First-principles data

Zn substituting for Al at the Σ3 (112)[1-10] symmetric tilt grain boundary in CsCl-type NiAl, substituting on the most open Al site, one solute atom per 0.80 nm²; r2SCAN meta-GGA (remark: not checked against measurements); segregation energy relative to a substitutional site in bulk NiAl (negative = favorable segregation): 0.03 eV